DFT results

NaMgHgF5 (C2/c) was studied in r²SCAN + SOC, where its valence-band spin-splitting energy equals 0.00 meV, its spin-splitting parameter α of the valence band equals 0.00 eV Å, its conduction-electron spin splitting equals 0.00 meV and its coefficient α of the linear-in-k spin splitting in the conduction band equals 0.00 eV Å.
Ba₂MgBi₂ (Cmc2₁) was studied in r²SCAN + SOC, where its valence-band spin-splitting energy equals 21 meV, its spin-splitting parameter α of the valence band equals 0.74 eV Å, its conduction-electron spin splitting equals 18 meV and its coefficient α of the linear-in-k spin splitting in the conduction band equals 0.69 eV Å.
ScInSnF₆ (P3m1) was studied in r²SCAN + SOC, where its valence-band spin-splitting energy equals 1 meV and its conduction-electron spin splitting equals 160 meV.
Within r²SCAN + SOC, C₁₂H₁₆F₄O₄ (P-1) is found to have a valence-band spin-splitting energy of 0.00 meV, a spin-splitting parameter α of the valence band of 0.00 eV Å, a conduction-electron spin splitting of 0.00 meV and a coefficient α of the linear-in-k spin splitting in the conduction band of 0.00 eV Å.